DFT results

NaMg4Al (P-6m2, No. 187) by r2SCAN+rVV10 => shear modulus G 13.7 GPa, Young's modulus 36.2 GPa
BaLa9Ge2S8 (P4/nmm, No. 129) by r²SCAN => shear modulus G 41 GPa, Young's modulus 103 GPa
Ce3Pd2O8 (I4/mmm, No. 139) by r²SCAN => shear modulus G 57 GPa, Young's modulus 153 GPa
NiCrO4 (Cmcm) by r²SCAN => shear modulus G 57 GPa, Young's modulus 140 GPa
Mg16PdTi15O48 (R3, No. 146) by r²SCAN => shear modulus G 92 GPa, Young's modulus 234 GPa
Cs2InGaTeS3 (C2/c) by r2SCAN+rVV10 => shear modulus G 9 GPa, Young's modulus 25 GPa
Gd2YO3ClF2 (P4/nmm, No. 129) by r2SCAN+rVV10 => shear modulus G 54 GPa, Young's modulus 138 GPa
Re5Al8 (I4/m, No. 87) by r²SCAN => shear modulus G 86.6 GPa, Young's modulus 226 GPa